Simulation summary

PBEsol+D3(BJ) gives a freestanding sheet of O2SnZn a calculated smallest direct gap of 1.013 eV.